Relaxed structures from a DFT study of Ti on Al's site at the threading edge (a-type) dislocation in AlN (P63mc)

They can include metastable forms and reference structures, such as a clean host or a free molecule. Learned potentials proposed many of the starting structures, and made any amorphous part.

The defect in the perfect supercell (Al335N336Ti, net moment 1 μB), relaxed in r2SCAN:
672
Lattice="17.088 -18.8346 0 20.1949 18.8346 0 0 0 9.9566" pbc="T T T"
N 17.073 -17.05 1.937
N 15.532 -14.346 1.885
N 18.642 -14.348 1.889
N 21.753 -14.348 1.882
N 10.873 -11.659 1.884
N 13.978 -11.656 1.884
N 17.089 -11.656 1.881
N 20.199 -11.655 1.884
N 23.305 -11.657 1.883
N 9.32 -8.969 1.884
N 12.426 -8.967 1.884
N 15.534 -8.967 1.883
N 18.643 -8.966 1.883
N 21.751 -8.966 1.884
N 24.857 -8.968 1.884
N 7.768 -6.279 1.884
N 10.874 -6.277 1.884
N 13.981 -6.277 1.883
N 17.088 -6.277 1.883
N 20.196 -6.277 1.883
N 23.303 -6.277 1.884
N 26.409 -6.278 1.884
N 29.515 -6.28 1.884
N 6.215 -3.589 1.883
N 9.322 -3.587 1.883
N 12.428 -3.587 1.883
N 15.535 -3.587 1.883
N 18.642 -3.587 1.884
N 21.748 -3.587 1.884
N 24.855 -3.587 1.884
N 27.96 -3.588 1.885
N 31.066 -3.591 1.885
N 1.556 -0.901 1.885
N 4.664 -0.898 1.881
N 7.77 -0.897 1.883
N 10.876 -0.897 1.883
N 13.982 -0.897 1.884
N 17.088 -0.896 1.884
N 20.195 -0.896 1.884
N 23.301 -0.896 1.884
N 26.406 -0.897 1.885
N 29.511 -0.898 1.885
N 32.616 -0.901 1.885
N 35.72 -0.906 1.892
N 3.11 1.793 1.889
N 6.22 1.795 1.884
N 9.325 1.794 1.883
N 12.43 1.794 1.884
N 15.536 1.794 1.884
N 18.642 1.794 1.884
N 21.747 1.794 1.884
N 24.853 1.794 1.884
N 27.957 1.794 1.885
N 31.06 1.794 1.887
N 34.164 1.79 1.892
N 7.771 4.486 1.883
N 10.877 4.485 1.884
N 13.983 4.484 1.884
N 17.089 4.484 1.884
N 20.195 4.484 1.884
N 23.301 4.485 1.884
N 26.407 4.485 1.884
N 29.513 4.485 1.885
N 32.62 4.485 1.883
N 9.323 7.176 1.884
N 12.429 7.175 1.884
N 15.535 7.174 1.884
N 18.642 7.174 1.884
N 21.748 7.175 1.884
N 24.855 7.175 1.884
N 27.961 7.175 1.884
N 10.875 9.865 1.884
N 13.981 9.864 1.884
N 17.088 9.864 1.884
N 20.195 9.864 1.884
N 23.302 9.865 1.884
N 26.409 9.865 1.884
N 15.533 12.552 1.885
N 18.641 12.553 1.885
N 21.748 12.554 1.884
N 24.856 12.554 1.884
N 17.084 15.239 1.887
N 20.194 15.244 1.883
N 23.304 15.243 1.884
Al 17.083 -15.251 2.475
Al 13.979 -15.247 2.472
Al 20.198 -15.245 2.471
Al 12.426 -12.555 2.473
Al 15.535 -12.551 2.472
Al 18.643 -12.551 2.472
Al 21.752 -12.554 2.472
Al 10.874 -9.865 2.473
Al 13.98 -9.862 2.473
Al 17.089 -9.863 2.472
Al 20.197 -9.862 2.473
Al 23.304 -9.864 2.473
Al 26.41 -9.866 2.473
Al 9.321 -7.175 2.473
Al 12.428 -7.173 2.473
Al 15.535 -7.173 2.473
Al 18.642 -7.173 2.473
Al 21.749 -7.173 2.473
Al 24.856 -7.174 2.473
Al 27.961 -7.176 2.474
Al 4.663 -4.487 2.473
Al 7.769 -4.485 2.473
Al 10.875 -4.484 2.473
Al 13.982 -4.484 2.473
Al 17.088 -4.483 2.473
Al 20.195 -4.483 2.473
Al 23.301 -4.483 2.473
Al 26.407 -4.485 2.474
Al 29.513 -4.487 2.474
Al 3.112 -1.797 2.472
Al 6.217 -1.794 2.472
Al 9.323 -1.794 2.473
Al 12.429 -1.794 2.473
Al 15.535 -1.793 2.473
Al 18.641 -1.793 2.473
Al 21.747 -1.793 2.473
Al 24.853 -1.794 2.474
Al 27.958 -1.795 2.474
Al 31.063 -1.797 2.475
Al 34.167 -1.802 2.478
Al 1.547 0.894 2.475
Al 4.666 0.896 2.472
Al 7.772 0.897 2.473
Al 10.877 0.897 2.473
Al 13.983 0.897 2.473
Al 17.089 0.897 2.473
Al 20.194 0.897 2.473
Al 23.3 0.897 2.474
Al 26.405 0.897 2.474
Al 29.508 0.896 2.475
Al 32.611 0.893 2.478
Al 35.72 0.891 2.491
Al 6.218 3.589 2.472
Al 9.324 3.588 2.473
Al 12.43 3.587 2.473
Al 15.536 3.587 2.473
Al 18.642 3.587 2.473
Al 21.748 3.588 2.473
Al 24.854 3.588 2.474
Al 27.96 3.588 2.474
Al 31.066 3.588 2.474
Al 7.77 6.279 2.473
Al 10.876 6.278 2.473
Al 13.982 6.278 2.473
Al 17.089 6.278 2.473
Al 20.195 6.278 2.473
Al 23.301 6.278 2.473
Al 26.408 6.278 2.474
Al 29.514 6.279 2.474
Al 12.428 8.968 2.474
Al 15.535 8.967 2.474
Al 18.642 8.968 2.474
Al 21.749 8.968 2.473
Al 24.855 8.968 2.473
Al 27.962 8.969 2.473
Al 13.979 11.656 2.474
Al 17.087 11.657 2.474
Al 20.195 11.658 2.474
Al 23.302 11.658 2.473
Al 26.41 11.658 2.473
Al 15.53 14.345 2.475
Al 18.641 14.347 2.474
Al 21.749 14.348 2.473
Al 20.194 17.038 2.472
N 13.978 -15.246 4.371
N 17.088 -15.244 4.388
N 20.2 -15.244 4.368
N 12.427 -12.556 4.373
N 15.534 -12.551 4.37
N 21.751 -12.554 4.372
N 18.644 -12.55 4.37
N 10.874 -9.865 4.373
N 13.981 -9.863 4.372
N 17.089 -9.863 4.372
N 20.197 -9.862 4.372
N 23.303 -9.864 4.372
N 26.41 -9.866 4.373
N 9.321 -7.175 4.373
N 12.428 -7.174 4.373
N 15.535 -7.173 4.372
N 18.642 -7.173 4.372
N 21.749 -7.173 4.373
N 24.855 -7.174 4.373
N 27.961 -7.176 4.373
N 4.663 -4.487 4.372
N 7.769 -4.485 4.372
N 10.875 -4.484 4.372
N 13.982 -4.484 4.373
N 17.088 -4.483 4.373
N 20.195 -4.483 4.373
N 23.301 -4.483 4.373
N 26.407 -4.485 4.373
N 29.513 -4.486 4.374
N 3.111 -1.797 4.37
N 6.217 -1.795 4.372
N 9.323 -1.794 4.372
N 12.429 -1.794 4.373
N 15.535 -1.793 4.373
N 18.642 -1.793 4.373
N 21.748 -1.793 4.373
N 24.853 -1.794 4.373
N 27.959 -1.795 4.374
N 31.064 -1.796 4.375
N 34.169 -1.8 4.376
N 1.556 0.896 4.388
N 4.667 0.895 4.37
N 7.772 0.896 4.372
N 10.877 0.897 4.372
N 13.983 0.897 4.373
N 17.089 0.897 4.373
N 20.195 0.897 4.373
N 23.3 0.897 4.373
N 26.405 0.897 4.374
N 29.51 0.896 4.375
N 32.614 0.893 4.376
N 35.722 0.893 4.396
N 6.217 3.589 4.372
N 9.324 3.588 4.372
N 12.43 3.587 4.373
N 15.536 3.587 4.373
N 18.642 3.588 4.373
N 21.748 3.588 4.373
N 24.854 3.588 4.373
N 27.96 3.588 4.374
N 31.067 3.588 4.374
N 7.77 6.279 4.372
N 10.876 6.278 4.373
N 13.982 6.278 4.373
N 17.089 6.278 4.373
N 20.195 6.278 4.373
N 23.302 6.278 4.373
N 26.408 6.278 4.373
N 29.515 6.279 4.373
N 12.428 8.968 4.373
N 15.535 8.968 4.373
N 18.642 8.968 4.373
N 21.749 8.968 4.373
N 24.855 8.968 4.373
N 27.962 8.969 4.373
N 13.979 11.657 4.374
N 17.087 11.658 4.374
N 20.195 11.658 4.373
N 23.302 11.658 4.373
N 26.41 11.658 4.373
N 15.531 14.346 4.375
N 18.64 14.348 4.374
N 21.749 14.348 4.373
N 20.194 17.037 4.371
Al 17.088 -17.041 4.973
Al 15.53 -14.345 4.957
Al 18.649 -14.344 4.955
Al 21.753 -14.348 4.961
Al 10.873 -11.659 4.962
Al 13.98 -11.656 4.961
Al 17.089 -11.657 4.961
Al 20.198 -11.655 4.96
Al 23.305 -11.658 4.962
Al 9.321 -8.968 4.962
Al 12.427 -8.967 4.962
Al 15.535 -8.967 4.961
Al 18.643 -8.967 4.961
Al 21.75 -8.966 4.962
Al 24.857 -8.968 4.962
Al 7.768 -6.279 4.962
Al 10.874 -6.277 4.962
Al 13.981 -6.277 4.962
Al 17.088 -6.277 4.962
Al 20.195 -6.277 4.962
Al 23.302 -6.277 4.962
Al 26.408 -6.278 4.963
Al 29.515 -6.28 4.963
Al 6.216 -3.588 4.962
Al 9.322 -3.587 4.962
Al 12.428 -3.587 4.962
Al 15.535 -3.587 4.962
Al 18.642 -3.587 4.962
Al 21.748 -3.587 4.962
Al 24.854 -3.587 4.963
Al 27.96 -3.589 4.963
Al 31.066 -3.59 4.964
Al 1.556 -0.904 4.957
Al 4.663 -0.897 4.961
Al 7.77 -0.897 4.961
Al 10.876 -0.897 4.962
Al 13.982 -0.897 4.962
Al 17.088 -0.897 4.962
Al 20.194 -0.896 4.962
Al 23.3 -0.896 4.963
Al 26.406 -0.897 4.963
Al 29.512 -0.898 4.964
Al 32.617 -0.9 4.966
Al 35.725 -0.908 4.962
Al 3.116 1.797 4.955
Al 6.219 1.795 4.96
Al 9.325 1.794 4.962
Al 12.43 1.794 4.962
Al 15.536 1.794 4.962
Al 18.642 1.794 4.962
Al 21.747 1.794 4.963
Al 24.853 1.794 4.963
Al 27.958 1.794 4.963
Al 31.062 1.794 4.963
Al 34.164 1.796 4.962
Al 7.771 4.486 4.962
Al 10.876 4.485 4.962
Al 13.983 4.484 4.962
Al 17.089 4.484 4.962
Al 20.195 4.484 4.963
Al 23.301 4.485 4.963
Al 26.407 4.485 4.963
Al 29.513 4.485 4.963
Al 32.62 4.486 4.963
Al 9.323 7.176 4.962
Al 12.429 7.174 4.962
Al 15.535 7.174 4.963
Al 18.642 7.174 4.963
Al 21.748 7.175 4.963
Al 24.855 7.175 4.963
Al 27.961 7.175 4.963
Al 10.875 9.865 4.963
Al 13.981 9.864 4.963
Al 17.088 9.864 4.963
Al 20.195 9.864 4.963
Al 23.302 9.865 4.962
Al 26.409 9.865 4.962
Al 15.533 12.553 4.963
Al 18.641 12.554 4.963
Al 21.749 12.555 4.962
Al 24.856 12.555 4.962
Al 17.085 15.241 4.963
Al 20.195 15.244 4.963
Al 23.304 15.244 4.961
N 18.656 -14.339 6.85
N 3.124 1.801 6.85
N 17.086 -17.042 6.914
N 15.523 -14.341 6.853
N 21.755 -14.347 6.862
N 10.872 -11.658 6.862
N 13.978 -11.654 6.86
N 17.089 -11.657 6.862
N 20.201 -11.653 6.859
N 23.306 -11.657 6.861
N 9.32 -8.968 6.862
N 12.426 -8.966 6.861
N 15.535 -8.967 6.861
N 18.643 -8.966 6.861
N 21.752 -8.965 6.861
N 24.857 -8.967 6.862
N 7.768 -6.279 6.862
N 10.874 -6.277 6.862
N 13.981 -6.277 6.862
N 17.088 -6.277 6.862
N 20.196 -6.276 6.862
N 23.303 -6.276 6.862
N 26.409 -6.278 6.862
N 29.515 -6.28 6.863
N 6.215 -3.589 6.861
N 9.322 -3.587 6.861
N 12.428 -3.587 6.862
N 15.535 -3.587 6.862
N 18.642 -3.587 6.862
N 21.748 -3.586 6.862
N 24.855 -3.587 6.862
N 27.961 -3.588 6.863
N 31.067 -3.59 6.863
N 1.556 -0.912 6.853
N 4.663 -0.897 6.862
N 7.77 -0.897 6.861
N 10.876 -0.897 6.862
N 13.982 -0.897 6.862
N 17.088 -0.896 6.862
N 20.195 -0.896 6.862
N 23.301 -0.896 6.862
N 26.406 -0.897 6.863
N 29.512 -0.898 6.863
N 32.618 -0.9 6.866
N 35.724 -0.913 6.859
N 6.223 1.796 6.859
N 9.326 1.795 6.861
N 12.431 1.794 6.862
N 15.536 1.794 6.862
N 18.642 1.794 6.862
N 21.747 1.794 6.862
N 24.853 1.794 6.862
N 27.957 1.794 6.863
N 31.06 1.794 6.862
N 34.16 1.797 6.859
N 7.772 4.486 6.861
N 10.877 4.485 6.862
N 13.983 4.484 6.862
N 17.089 4.484 6.862
N 20.195 4.484 6.862
N 23.301 4.485 6.862
N 26.407 4.485 6.863
N 29.513 4.485 6.863
N 32.619 4.486 6.864
N 9.324 7.176 6.862
N 12.429 7.175 6.862
N 15.535 7.174 6.862
N 18.642 7.174 6.862
N 21.748 7.174 6.862
N 24.855 7.175 6.862
N 27.961 7.175 6.862
N 10.875 9.865 6.862
N 13.981 9.864 6.862
N 17.088 9.864 6.863
N 20.195 9.864 6.862
N 23.302 9.864 6.862
N 26.409 9.865 6.862
N 15.533 12.552 6.863
N 18.641 12.553 6.863
N 21.749 12.554 6.862
N 24.856 12.553 6.862
N 17.084 15.239 6.862
N 20.194 15.243 6.864
N 23.304 15.241 6.86
Al 17.091 -15.209 7.43
Al 20.201 -15.244 7.449
Al 21.753 -12.552 7.45
Al 1.588 0.88 7.43
Al 35.697 0.878 7.43
Al 6.22 3.589 7.45
Al 13.979 -15.245 7.452
Al 12.426 -12.554 7.451
Al 15.531 -12.548 7.45
Al 18.649 -12.548 7.45
Al 10.874 -9.864 7.451
Al 13.98 -9.861 7.451
Al 17.089 -9.862 7.451
Al 20.198 -9.86 7.45
Al 23.304 -9.863 7.451
Al 26.41 -9.865 7.451
Al 9.321 -7.175 7.451
Al 12.427 -7.173 7.451
Al 15.535 -7.173 7.451
Al 18.642 -7.173 7.451
Al 21.75 -7.172 7.451
Al 24.856 -7.174 7.451
Al 27.961 -7.176 7.452
Al 4.663 -4.488 7.451
Al 7.769 -4.485 7.451
Al 10.875 -4.484 7.451
Al 13.982 -4.484 7.451
Al 17.088 -4.483 7.451
Al 20.195 -4.483 7.451
Al 23.301 -4.483 7.452
Al 26.407 -4.485 7.452
Al 29.513 -4.487 7.452
Al 3.112 -1.801 7.451
Al 6.217 -1.795 7.451
Al 9.323 -1.794 7.451
Al 12.429 -1.794 7.451
Al 15.535 -1.793 7.451
Al 18.641 -1.793 7.451
Al 21.748 -1.793 7.452
Al 24.853 -1.794 7.452
Al 27.958 -1.795 7.452
Al 31.063 -1.797 7.453
Al 34.168 -1.805 7.454
Al 4.672 0.899 7.45
Al 7.774 0.897 7.45
Al 10.878 0.897 7.451
Al 13.983 0.897 7.451
Al 17.089 0.897 7.451
Al 20.195 0.897 7.452
Al 23.3 0.897 7.452
Al 26.405 0.897 7.452
Al 29.508 0.896 7.452
Al 32.609 0.895 7.454
Al 9.325 3.588 7.451
Al 12.43 3.587 7.451
Al 15.536 3.587 7.451
Al 18.642 3.587 7.452
Al 21.748 3.588 7.452
Al 24.854 3.588 7.452
Al 27.959 3.588 7.452
Al 31.065 3.588 7.452
Al 7.77 6.28 7.451
Al 10.876 6.278 7.451
Al 13.982 6.278 7.451
Al 17.089 6.277 7.452
Al 20.195 6.278 7.452
Al 23.301 6.278 7.452
Al 26.408 6.278 7.452
Al 29.514 6.279 7.452
Al 12.428 8.968 7.452
Al 15.535 8.967 7.452
Al 18.642 8.967 7.452
Al 21.749 8.968 7.452
Al 24.855 8.968 7.452
Al 27.962 8.969 7.451
Al 13.979 11.656 7.452
Al 17.087 11.657 7.452
Al 20.195 11.657 7.452
Al 23.303 11.658 7.451
Al 26.41 11.658 7.451
Al 15.53 14.344 7.452
Al 18.64 14.346 7.452
Al 21.75 14.347 7.451
Al 20.196 17.038 7.452
N 17.106 -15.123 9.312
N 15.526 -12.533 9.349
N 18.657 -12.528 9.35
N 17.089 -9.858 9.35
N 3.123 -1.813 9.349
N 6.221 -1.797 9.35
N 1.67 0.85 9.312
N 35.611 0.828 9.33
N 4.693 0.896 9.35
N 7.78 0.896 9.35
N 13.984 -15.247 9.355
N 20.203 -15.243 9.353
N 12.426 -12.554 9.351
N 21.754 -12.551 9.35
N 10.874 -9.864 9.351
N 13.978 -9.857 9.35
N 20.201 -9.854 9.35
N 23.305 -9.863 9.351
N 26.41 -9.865 9.351
N 9.322 -7.175 9.351
N 12.427 -7.172 9.351
N 15.535 -7.172 9.351
N 18.642 -7.171 9.351
N 21.75 -7.17 9.351
N 24.856 -7.174 9.351
N 27.961 -7.176 9.351
N 4.666 -4.492 9.35
N 7.77 -4.486 9.351
N 10.876 -4.484 9.351
N 13.982 -4.483 9.351
N 17.088 -4.483 9.351
N 20.195 -4.482 9.351
N 23.301 -4.483 9.351
N 26.407 -4.485 9.352
N 29.511 -4.488 9.352
N 9.325 -1.794 9.351
N 12.43 -1.794 9.351
N 15.536 -1.793 9.351
N 18.642 -1.793 9.351
N 21.747 -1.793 9.351
N 24.853 -1.794 9.351
N 27.957 -1.795 9.352
N 31.059 -1.799 9.353
N 34.155 -1.82 9.353
N 10.88 0.897 9.351
N 13.984 0.897 9.351
N 17.089 0.897 9.351
N 20.194 0.897 9.351
N 23.299 0.897 9.351
N 26.403 0.896 9.352
N 29.502 0.895 9.352
N 32.589 0.892 9.353
N 6.222 3.59 9.35
N 9.325 3.588 9.351
N 12.43 3.587 9.351
N 15.536 3.587 9.351
N 18.642 3.588 9.351
N 21.748 3.588 9.351
N 24.854 3.588 9.352
N 27.959 3.588 9.352
N 31.066 3.588 9.353
N 7.771 6.28 9.351
N 10.876 6.278 9.351
N 13.982 6.278 9.351
N 17.089 6.278 9.351
N 20.195 6.278 9.351
N 23.301 6.278 9.351
N 26.408 6.278 9.351
N 29.514 6.279 9.351
N 12.427 8.967 9.351
N 15.535 8.967 9.352
N 18.642 8.968 9.352
N 21.749 8.968 9.351
N 24.855 8.968 9.351
N 27.962 8.968 9.351
N 13.978 11.655 9.352
N 17.087 11.657 9.352
N 20.195 11.657 9.352
N 23.303 11.658 9.351
N 26.411 11.657 9.351
N 15.526 14.34 9.352
N 18.64 14.347 9.353
N 21.75 14.347 9.351
N 20.196 17.043 9.355
Ti 17.057 -17.059 9.824
Al 15.532 -14.321 9.942
Al 18.662 -14.315 9.946
Al 21.758 -14.345 9.939
Al 10.872 -11.658 9.941
Al 17.091 -11.652 9.937
Al 23.307 -11.656 9.94
Al 13.975 -11.648 9.941
Al 20.206 -11.644 9.941
Al 9.32 -8.968 9.94
Al 12.425 -8.964 9.94
Al 15.534 -8.965 9.94
Al 18.644 -8.964 9.939
Al 21.753 -8.963 9.94
Al 24.858 -8.967 9.94
Al 7.768 -6.279 9.94
Al 10.874 -6.277 9.94
Al 13.981 -6.276 9.94
Al 17.088 -6.276 9.94
Al 20.196 -6.276 9.94
Al 23.303 -6.276 9.941
Al 26.408 -6.278 9.941
Al 29.514 -6.281 9.941
Al 6.217 -3.59 9.94
Al 9.323 -3.588 9.94
Al 12.429 -3.587 9.94
Al 15.535 -3.587 9.94
Al 18.642 -3.586 9.94
Al 21.748 -3.586 9.941
Al 24.854 -3.587 9.941
Al 27.959 -3.589 9.941
Al 31.064 -3.592 9.942
Al 1.577 -0.914 9.942
Al 4.669 -0.899 9.937
Al 7.772 -0.897 9.939
Al 10.877 -0.897 9.94
Al 13.983 -0.897 9.94
Al 17.089 -0.896 9.94
Al 20.194 -0.896 9.941
Al 23.3 -0.896 9.941
Al 26.405 -0.897 9.941
Al 29.509 -0.899 9.942
Al 32.611 -0.904 9.942
Al 3.148 1.794 9.946
Al 6.233 1.796 9.941
Al 9.329 1.794 9.94
Al 12.431 1.794 9.94
Al 15.536 1.794 9.94
Al 18.642 1.794 9.941
Al 21.747 1.794 9.941
Al 24.852 1.794 9.941
Al 27.954 1.794 9.942
Al 31.049 1.794 9.944
Al 7.773 4.487 9.94
Al 10.878 4.485 9.94
Al 13.983 4.484 9.941
Al 17.089 4.484 9.941
Al 20.195 4.484 9.941
Al 23.301 4.485 9.941
Al 26.406 4.485 9.941
Al 29.512 4.486 9.941
Al 32.619 4.488 9.941
Al 9.324 7.176 9.94
Al 12.429 7.174 9.941
Al 15.535 7.174 9.941
Al 18.642 7.174 9.941
Al 21.748 7.174 9.941
Al 24.855 7.175 9.941
Al 27.961 7.175 9.941
Al 10.875 9.865 9.941
Al 13.98 9.863 9.941
Al 17.088 9.863 9.941
Al 20.195 9.864 9.941
Al 23.302 9.864 9.941
Al 26.409 9.864 9.941
Al 15.531 12.549 9.942
Al 18.642 12.552 9.941
Al 21.749 12.553 9.941
Al 24.858 12.552 9.941
Al 17.079 15.229 9.944
Al 20.196 15.242 9.941
Al 23.309 15.236 9.941
Al 35.704 -0.939 9.951
Al 34.127 1.793 9.951
